First-principles data

* orthorhombic Nb1 Rh5 (space group Cmmm): DFT-HSE06 bulk modulus 280 GPa